orthorhombic La2OSe2(110) surface (space group Cmc2_1), t_film = 8.0 Å | hybrid DFT (HSE06) | electron affinity 2.62 eV
Tl5InS4 (space group C2/m), sheet, 1 layer | HSEsol | electron affinity 3.76 eV
monoclinic Ba2CoB2O6(100) surface (space group C2/m), t_film = 4.2 Å | DFT (r2SCAN) (remark: not the ground state) | electron affinity 1.46 eV
tetragonal LiZnPO4(100) surface (space group I-4), t_film = 9.5 Å | vdW-DF3-opt1 | electron affinity 4.00 eV
rhombohedral Cd4ZnSe2Te3(11-20) surface (space group R3m), t_film = 8.8 Å | hybrid DFT (HSE06) | electron affinity 3.76 eV
triclinic Re2SSeTe2 (space group P-1), isolated sheet, 1 layer thick | DFT (LDA) | electron affinity 4.16 eV
SrHI, sheet | DFT (LDA) | electron affinity 2.68 eV
trigonal K2Pb2Ge2O7(10-10) surface (space group P-3), t_film = 15.0 Å | DFT (LDA) | electron affinity 2.53 eV
Rb2NiS2 (space group Immm), (100) surface, 10.3 Å film | hybrid DFT (HSE06) | electron affinity 1.48 eV
monoclinic YInI6 (space group C2), isolated sheet, 1 layer thick | DFT (LDA) | electron affinity 4.98 eV
3R-ScAgO2(11-20) surface, t_film = 6.4 Å | DFT (LDA) | electron affinity 3.11 eV
monoclinic YCuSTe(010) surface (space group P2_1/c), t_film = 7.4 Å | DFT (r2SCAN) | electron affinity 4.13 eV
monoclinic TiSiO4(010) surface (space group P2_1/c), t_film = 8.8 Å | DFT (LDA) | electron affinity 5.90 eV
SrTiF6 (space group R-3m), (11-20) surface, 14.3 Å film | SOGGA | electron affinity 4.58 eV
orthorhombic RbHg2InTe4(010) surface (space group I222), t_film = 4.4 Å | HISS+SOC | electron affinity 3.07 eV
rhombohedral CaZrP2(11-20) surface (space group R3m), t_film = 5.7 Å | r2SCAN+SOC | electron affinity 3.83 eV